Simulation summary

Calculations on Al substituting for Sn (next to 2 Se and 4 Te) in Sn4SeTe3 (space group C2/m) (6.25% Al) with PBEsol (remark: doubtful: the cells may differ in a second way, such as a distortion that only some of them made, so their differences needn't come from the stated change) yield a lattice constant a of 14.54 Å, a lattice constant b of 4.359 Å, a lattice constant c of 7.599 Å and a change in volume per atom of -0.398 %. With HSEsol, we obtain for Mg4SnGeSi2N8 (space group P1) a theoretical widest gap near the Fermi level of 4.003 eV and a theoretical gap between filled and empty levels of 4.003 eV. Calculations on the point defect V_Te^× (next to 1 In and 3 Li) in LiInTe2 (space group P3m1) (pure-element reservoirs, 36-atom supercell) with LAK (remark: doubtful: it includes the strain energy of another functional's geometry) yield a formation energy of 0.70 eV. Calculations on AgInTeSe (space group Pmm2) with r²SCAN yield a shear modulus (Hill average) of 13.57 GPa, a Young's modulus (Hill average) of 37.08 GPa, an energy of mixing from AgInTe2 and AgInSe2 in the P-4m2 structure of 13.88 meV/atom, a Poisson's ratio (Hill average) of 0.366, a longitudinal speed of sound in a polycrystal of 3.337 km/s and a transverse speed of sound in a polycrystal of 1.536 km/s. Calculations on the point defect Si_Ni^× in CaF2-type NiSi2 (24-atom host supercell) with MS2 yield a density of states within about 0.4 eV of the Fermi level of 0.283 states/eV per atom. With r2SCAN+rVV10, we obtain for the point defect V_Mo^× (site 2 of 4) in ordered MoS0.25Se1.75 (space group P3m1) (pure-element reservoirs, 36-atom supercell) (remark: doubtful: it includes the strain energy of another functional's geometry) a formation energy of 5.68 eV. With MACE-MPA-0 (machine-learned potential), we obtain for a (010)-oriented surface of CoNiGeSi (space group Pmc21) (5.8 Å thick layer) a surface energy of 2.04 J/m². With EAM (force field), we obtain for Mg3Cu2Ag3 (space group C222) (remark: doubtful: it relaxed to a cell whose proportions differ from the given one's by over 8%) a bulk modulus of 84 GPa.